Simulation summary

| formula | system | theory | remark | result |
|---|---|---|---|---|
| C₂H₂ adsorbed on Al/Cu-terminated η2-CuAl(001) (axes b < c < a) | - | optB88-vdW//rev-vdW-DF2 | the same calculation in rev-vdW-DF2 missed its lab check | chemisorption or physisorption energy (negative if bound) -2.17 eV; energy of formation from CH₄(g) and H₂(g) 2.26 eV |
| octafluorocyclobutane adsorbed on chlorinated monoclinic HfO2(-111), with 2.3 terminal Cl and 6.9 bridging Cl per nm² | coverage 0.76 per nm², intact | rev-vdW-DF2//r2SCAN+rVV10 | not checked against measurements | E_slab+ads − E_slab − E_ads,free -0.28 eV |
| NO on Al-terminated Ni₂Al₃(101̄1) | - | RPBE//rev-vdW-DF2 | the same calculation in rev-vdW-DF2 missed its lab check | chemisorption or physisorption energy (negative if bound) -3.30 eV; E_f [NH₃(g)/H₂O(g)/H₂(g) reference] 0.79 eV |
| H2 adsorbed on Al-terminated Al3Ta(110) precovered with 10.0 C per nm² | 1.4 nm² cell | rev-vdW-DF2 | this method missed its lab check on clean surfaces; the surface itself rearranges; the layer rearranges into a lower form than its reference; may include a further rebuilding of the surface | chemisorption or physisorption energy (negative if bound) -0.05 eV; ΔE_ads relative to the clean surface (positive = weaker adsorption) 0.01 eV |
| Si(OEt)4 adsorbed on fluorinated rutile SnO2(110), with 4.7 terminal F and 4.7 bridging F per nm² | not dissociated, surface concentration 0.78E14 cm-2 | r2SCAN+rVV10 | not checked against measurements; the gap nearly closes, so it's sensitive to the cell and method; depends on the slab's thickness | E_slab+ads − E_slab − E_ads,free -0.90 eV |
| SiH4 adsorbed on Si-terminated Mo3Si(110) precovered with 8.9 Si per nm² | 1.35 nm² cell | r2SCAN+rVV10//rev-vdW-DF2 | the same calculation in rev-vdW-DF2 missed its lab check on clean surfaces | chemisorption or physisorption energy (negative if bound) -0.27 eV |
| AlCl3 adsorbed on Al/Co-terminated CoAl(110) precovered with 3.3 CH2CHCH2 per nm² | 0.91 nm² cell | rev-vdW-DF2 | this method missed its lab check on clean surfaces | chemisorption or physisorption energy (negative if bound) -2.32 eV |
| hexafluoroacetylacetone (enol) adsorbed on hydroxylated wurtzite ZnO(0001), with 5.6 bridging OH per nm² | coverage 0.92 per nm², intact | r2SCAN+rVV10 | not checked against measurements; the slab has an unscreened polarization field; a bond of the surface opens | E_slab+ads − E_slab − E_ads,free -2.50 eV |
| Al(C2H5)3 adsorbed on Al-terminated RuAl(100) precovered with 1.9 chd per nm² | 1.61 nm² cell, chd: 1,3-cyclohexadiene | r2SCAN+rVV10//rev-vdW-DF2 | the same calculation in rev-vdW-DF2 missed its lab check on clean surfaces | chemisorption or physisorption energy (negative if bound) -1.94 eV |
| HNMe2 adsorbed on AlN(0001), with three F for every four top Al atoms | not dissociated, surface concentration 1.00E14 cm-2 | r2SCAN+rVV10 | not checked against measurements; the slab has an unscreened polarization field; a bond of the surface opens | E_slab+ads − E_slab − E_ads,free -2.65 eV |
| tris(dimethylamino)silane adsorbed on the clean aluminum(111) surface | not dissociated, surface concentration 0.91E14 cm-2 | r2SCAN+rVV10 | this method missed its lab check | E_slab+ads − E_slab − E_ads,free -0.69 eV |
| Cl2 adsorbed on fluorinated rutile TiO2(110), with 5.2 terminal F and 5.2 bridging F per nm² | coverage 0.87 per nm², intact | r2SCAN+rVV10 | not checked against measurements; depends on the slab's thickness; the surface is metastable, as it has a lower form | E_slab+ads − E_slab − E_ads,free -0.27 eV |
| SiH3CH3 adsorbed on Si-terminated PtSi(011) (axes b < a < c) precovered with 3.8 CH2CHCH2 per nm² | in-plane cell area 1.58 nm² | r2SCAN+rVV10//rev-vdW-DF2 | the same calculation in rev-vdW-DF2 missed its lab check on clean surfaces | chemisorption or physisorption energy (negative if bound) -0.38 eV; ΔE_ads relative to the clean surface (positive = weaker adsorption) -0.06 eV |
| HCOOH on clean Pd(111) | not dissociated, surface concentration 0.95E14 cm-2 | rev-vdW-DF2 | the same calculation in r2SCAN+rVV10 missed its lab check | E_slab+ads − E_slab − E_ads,free -0.63 eV |
| Zr(NMe2)4 adsorbed on Si(111), with one CH3 on each top Si atom | not dissociated, surface concentration 0.87E14 cm-2 | HSE06-D3//r2SCAN+rVV10 | not checked against measurements | E_slab+ads − E_slab − E_ads,free -0.61 eV |
| AlI₃ adsorbed on (110)-oriented, Al/Ir-terminated IrAl after prior adsorption of 2.9 CH₂CHCH₂ per nm² | in-plane cell area 1.02 nm² | r2SCAN+rVV10//rev-vdW-DF2 | the same calculation in rev-vdW-DF2 missed its lab check on clean surfaces | chemisorption or physisorption energy (negative if bound) -2.94 eV |
| W(NtBu)2(NMe2)2 adsorbed on bare hexagonal La2O3(0001) | not dissociated, surface concentration 0.62E14 cm-2 | HSE06-D3//r2SCAN+rVV10 | not checked against measurements | E_slab+ads − E_slab − E_ads,free -2.63 eV |
| atomic Br adsorbed on Al-terminated D023-ZrAl3(110) | - | optB88-vdW//rev-vdW-DF2 | the same calculation in rev-vdW-DF2 missed its lab check | chemisorption or physisorption energy (negative if bound) -3.62 eV; energy of formation from HBr(g) and H₂(g) -1.99 eV |
| WO2Cl2 adsorbed on Si-terminated tetragonal WSi2(112) precovered with 5.6 I per nm² | 1.24 nm² cell | optB88-vdW//rev-vdW-DF2 | the same calculation in rev-vdW-DF2 missed its lab check on clean surfaces; the surface itself rearranges; the layer rearranges into a lower form than its reference; an adsorbed state may be short-lived; may include a further rebuilding of the surface | chemisorption or physisorption energy (negative if bound) -1.22 eV |
| (CH₃)₃CNH₂ adsorbed on the MeCp-precovered Ru(0001) surface (1.9 MeCp/nm²) | in-plane cell area 1.59 nm² | RPBE//rev-vdW-DF2 | the same calculation in rev-vdW-DF2 missed its lab check on clean surfaces | chemisorption or physisorption energy (negative if bound) 0.11 eV |
| SiI3N(C(CH3)(NCH(CH3)2))(CH(CH3)2) adsorbed on Ni/Si-terminated NiSi(010) (axes b < a < c) | - | optB88-vdW//rev-vdW-DF2 | the same calculation in rev-vdW-DF2 missed its lab check; the surface itself rearranges; a lower, chelated state may have been missed | chemisorption or physisorption energy (negative if bound) -1.04 eV; ΔE_f (references: CH₄(g), NH₃(g), SiH₄(g), HI(g), H₂(g)) 2.88 eV |
| MeOH adsorbed on GaN(0001), with H on three in four of the top Ga atoms | coverage 0.95 per nm², intact | RPBE-D3//r2SCAN+rVV10 | not checked against measurements; the slab has an unscreened polarization field | E_slab+ads − E_slab − E_ads,free -1.20 eV |
| AlH3(N(CH3)3) adsorbed on Mo(110) precovered with 2.3 acac per nm² | 1.75 nm² cell, acac: acetylacetonate | rev-vdW-DF2 | this method missed its lab check on clean surfaces; it may split as it lands; the layer has a lower arrangement that the search missed | chemisorption or physisorption energy (negative if bound) -2.93 eV |
| SiH₃N(CH₃)₂ on the Si-terminated (111) facet of TiSi₂ (C54 structure) after preadsorption of 1.7 C₆H₆ per nm² | in-plane cell area 1.82 nm² | rev-vdW-DF2 | this method missed its lab check on clean surfaces | chemisorption or physisorption energy (negative if bound) -1.05 eV |